DFT results

Q: What does LC-ωPBE-D3(BJ)/SMD//B3LYP-D4 give for Sc(OH)₂(H₂O)–OSc(OH)₂(H₂O) + H₃O⁺(aq) (Sc–O acid hydrolysis, Sc₂O₃ cluster model) (extra explicit H2O: 3, etchant: 1 mol/L, reaction type: hydrolysis) (remark: this method missed its lab check; includes the metal's uptake of water; the metal may hold too few waters; forms with a further bridge, which can be much lower, were left out)?
A: The free energy of the pre-reaction complex with respect to the isolated reactants at 25 °C is -116.8 kJ mol⁻¹, the G(TS) − ΣG(isolated reactants) for Sc–O bond cleavage at 25 °C is -71.4 kJ mol⁻¹ and the product-complex free energy at 25 °C, referenced to the free reactants is -84.8 kJ mol⁻¹.

Q: What does r2SCAN-D4/SMD//B3LYP-D4 give for the aqueous cleavage of the Si-O bond of Si(OH)2-O in the ring Si(OH)2O(Si(OH)2O)2 (a cluster model of strained SiO2) by water (helped by H3PO4) (extra explicit waters: 3, etchant: 1 M, mechanism: associative) (remark: this method missed its lab check)?
A: The free energy of the pre-reaction complex with respect to the isolated reactants at 25 °C is -7.3 kJ mol⁻¹ and the product-complex free energy at 25 °C, referenced to the free reactants is 7.9 kJ mol⁻¹.

Task: estimate the ωB97M-V/SMD//B3LYP-D4 result for Si-O bond breaking by H2O in the water-solvated Si(OSiH₃)F₂-OSiH₃ cluster model of SiO₂ (+2 explicit H2O, pure H2O, associative) (remark: this method missed its lab check).
Answer: free energy of the pre-reaction complex with respect to the isolated reactants at 25 °C 26.9 kJ mol⁻¹, ΔG of TS1 for Si-O bond formation at 25 °C with respect to the separate reactants 40.6 kJ mol⁻¹, G(first intermediate, adduct) − G(separated reactants) at 25 °C 24.2 kJ mol⁻¹, Gibbs free energy of the second transition state (H transfer) relative to the separated reactants at 25 °C 59.1 kJ mol⁻¹, ΔG(IM2) relative to isolated reactants (adduct, T = 25 °C) 38.2 kJ mol⁻¹ and Gibbs free energy of the third intermediate (adduct) relative to the separated reactants at 25 °C 45.8 kJ mol⁻¹

Q: What does r2SCAN-D4/SMD//B3LYP-D4 give for the aqueous cleavage of the Si-N bond of Si(SiH3)2(NH2)-NHSiH3 (a cluster model of silicon-rich nitride) by HF with H3O⁺ (reactants plus 3 explicit H2O, preformed etchant complex conc. 1 M, associative mechanism) (remark: this method missed its lab check)?
A: The free energy of the pre-reaction complex with respect to the isolated reactants at 25 °C is -20.7 kJ mol⁻¹, the relative Gibbs free energy of TS1 (Si-F bond forming and 2 H transfers, 25 °C, separated reactants set to zero) is -9.8 kJ mol⁻¹, the G(first intermediate, adduct) − G(separated reactants) at 25 °C is -42.9 kJ mol⁻¹, the Gibbs free energy of the second transition state (H transfer) relative to the separated reactants at 25 °C is -41.6 kJ mol⁻¹, the ΔG(IM2) relative to isolated reactants (adduct, T = 25 °C) is -46.5 kJ mol⁻¹ and the product-complex free energy at 25 °C, referenced to the free reactants is -90.4 kJ mol⁻¹.

Q: What does PBE0-D3(BJ)/SMD//B3LYP-D4 give for breaking of the silicon-oxygen (Si-O) bond of the SiGe model cluster SiH₂(GeH₃)-OH by OH⁻ in water (extra explicit waters: 3, etchant: 1 M, mechanism: associative) (remark: this method missed its lab check)?
A: The free energy of the pre-reaction complex with respect to the isolated reactants at 25 °C is -14.2 kJ mol⁻¹, the ΔG of TS1 for Si-O bond formation at 25 °C with respect to the separate reactants is 45.4 kJ mol⁻¹, the Gibbs free energy of the intermediate (adduct) relative to the separated reactants at 25 °C is 8.8 kJ mol⁻¹, the relative Gibbs energy of TS2 (Si-O cleavage and H transfer, 25 °C, separated reactants = 0) is 41.7 kJ mol⁻¹ and the product-complex free energy at 25 °C, referenced to the free reactants is -15.1 kJ mol⁻¹.

Q: What does ωB97M-V/SMD//B3LYP-D4 give for hydrolytic Si–N scission mediated by aqueous H₃PO₄ in a SiF₃-NHSi(OH)₃ cluster representing silicon nitride (extra explicit waters: 3, etchant: 1 M, mechanism: associative) (remark: this method missed its lab check)?
A: The free energy of the pre-reaction complex with respect to the isolated reactants at 25 °C is 16.8 kJ mol⁻¹, the ΔG of TS1 for Si-O bond formation at 25 °C with respect to the separate reactants is 26.3 kJ mol⁻¹, the G(first intermediate, adduct) − G(separated reactants) at 25 °C is 8.2 kJ mol⁻¹, the Gibbs free energy of the second transition state (H transfer) relative to the separated reactants at 25 °C is 25.9 kJ mol⁻¹, the ΔG(IM2) relative to isolated reactants (adduct, T = 25 °C) is -11.4 kJ mol⁻¹ and the ΔG‡ for Si-O bond formation via TS3 measured from the separated reactants at 25 °C is 3.0 kJ mol⁻¹.

Q: What does r2SCAN-D4/SMD//B3LYP-D4 give for Si–Ge bond oxidation in Si(GeH₃)(OH)₂-GeH₃ (SiGe cluster model) by aqueous H₂SO₅ (microsolvated by 3 additional waters, 1 M etchant with its components preassociated, oxidation via a stepwise route) (remark: this method missed its lab check)?
A: The free energy of the pre-reaction complex with respect to the isolated reactants at 25 °C is 5.3 kJ mol⁻¹, the Gibbs free energy difference ΔG at 25 °C of transition state 1 (Si-O formation accompanied by H transfer) with respect to the sum of the isolated reactants is 54.1 kJ mol⁻¹, the Gibbs free energy of the intermediate (adduct) relative to the separated reactants at 25 °C is 39.4 kJ mol⁻¹, the Gibbs free energy of TS2 relative to the free reactants at 25 °C (Ge–O forms, Si–Ge breaks, O–O breaks and 2 H transfers) is 43.4 kJ mol⁻¹ and the product-complex free energy at 25 °C, referenced to the free reactants is -460.9 kJ mol⁻¹.

Task: estimate the ωB97M-V/C-PCM//B3LYP-D4 result for Ge-Si bond oxidation of the SiGe model cluster Ge(OH)₃-SiH₃ by aqueous peroxyacetic acid/HF (microsolvated by 3 additional waters, 1 M etchant with its components preassociated, oxidation via a stepwise route) (remark: this method missed its lab check).
Answer: free energy of the pre-reaction complex with respect to the isolated reactants at 25 °C 21.4 kJ mol⁻¹, ΔG of TS1 for Ge-F bond formation at 25 °C with respect to the separate reactants 56.8 kJ mol⁻¹, G(first intermediate, adduct) − G(separated reactants) at 25 °C 35.8 kJ mol⁻¹, Gibbs energy of the second transition state relative to the separated reactants (Si-F forms and Ge-F breaks, 25 °C) 69.0 kJ/mol, ΔG_rel of the 2nd intermediate vs. free reactants (uncleaved bond), 25 °C 55.7 kJ mol⁻¹ and Gibbs energy of the third intermediate relative to the separated reactants (with the bond whole, 25 °C) 43.4 kJ/mol

Q: What does r2SCAN-D4/SMD//B3LYP-D4 give for the aqueous cleavage of the Ti-O bond of Ti(OH)3-OTi(OH)3 (a cluster model of TiO2) by water (6 further explicit waters, in pure water, hydrolysis) (remark: this method missed its lab check; includes the metal's uptake of water; the metal may hold too few waters; forms with a further bridge, which can be much lower, were left out)?
A: The free energy of the pre-reaction complex with respect to the isolated reactants at 25 °C is -8.6 kJ mol⁻¹, the G(TS) − ΣG(isolated reactants) for Ti–O bond cleavage at 25 °C is 24.9 kJ mol⁻¹ and the product-complex free energy at 25 °C, referenced to the free reactants is 23.4 kJ mol⁻¹.

Q: What does ωB97M-V/SMD//B3LYP-D4 give for aqueous-phase scission of the germanium–silicon bond in GeH₂(SiH₃)-SiH₃ (a molecular model for SiGe) by the OH⁻ ion (no further explicit waters, etchant at 1 mol/L, direct path with no adduct) (remark: this method missed its lab check; with so few waters the separated reactants lie too high, so the etchant seems too reactive)?
A: The free energy of the pre-reaction complex with respect to the isolated reactants at 25 °C is 16.3 kJ mol⁻¹, the ΔG of the intermediate vs. separated reactants (bond broken, new group bound to the center, 25 °C) is 50.8 kJ mol⁻¹, the Gibbs free energy of the second transition state (H transfer) relative to the separated reactants at 25 °C is 77.8 kJ mol⁻¹ and the product-complex free energy at 25 °C, referenced to the free reactants is 13.7 kJ mol⁻¹.

Q: What does ωB97M-V/C-PCM//B3LYP-D4 give for H₃O⁺-assisted cleavage of the W–O bond by HF in water for the WO₂(OH)-OWO₂OH cluster model of WO₃ (3 additional explicit water molecules, 1 M preassociated etchant, incoming ligand binds to the metal first) (remark: this method missed its lab check; includes the metal's uptake of water; the metal may hold too few waters; forms with a further bridge, which can be much lower, were left out)?
A: The free energy of the pre-reaction complex with respect to the isolated reactants at 25 °C is -64.7 kJ mol⁻¹, the Gibbs free energy difference ΔG at 25 °C of transition state 1 (W-F formation accompanied by H transfer) with respect to the sum of the isolated reactants is -40.5 kJ mol⁻¹, the ΔG(INT) relative to isolated reactants (bond unbroken, new metal-bound group other than H₂O, T = 25 °C) is -100.2 kJ mol⁻¹ and the product-complex free energy at 25 °C, referenced to the free reactants is -76.4 kJ mol⁻¹.

Q: What does PBE0-D3(BJ)/SMD//B3LYP-D4 give for the attack of HF(aq) that breaks the Si–N bond of SiF₃-NHSiH₃ (a cluster representing silicon nitride) (extra explicit waters: 6, etchant: 1 M, mechanism: associative) (remark: this method missed its lab check)?
A: The free energy of the pre-reaction complex with respect to the isolated reactants at 25 °C is 33.5 kJ mol⁻¹, the Gibbs free energy difference ΔG at 25 °C of transition state 1 (Si-F formation accompanied by H transfer) with respect to the sum of the isolated reactants is 37.0 kJ mol⁻¹, the G(first intermediate, adduct) − G(separated reactants) at 25 °C is -7.1 kJ mol⁻¹, the Gibbs free energy of the second transition state (H transfer) relative to the separated reactants at 25 °C is -1.1 kJ mol⁻¹, the ΔG(IM2) relative to isolated reactants (adduct, T = 25 °C) is -15.0 kJ mol⁻¹ and the ΔG‡ for Si-O bond formation via TS3 measured from the separated reactants at 25 °C is 8.6 kJ mol⁻¹.